Simulation summary

[PBEsol] Li2BaGeO4 in I-42m: volume = 13 Å^3/atom
[PBEsol] hexagonal AuCu2Mg3Ba3 in No. 174: density of electronic states g(E) within roughly 0.4 eV on either side of the Fermi level = 0.675 states/eV per atom, ΔE_mix vs. P-62m BaMgAu and P-62m BaMgCu = 1.852 meV atom⁻¹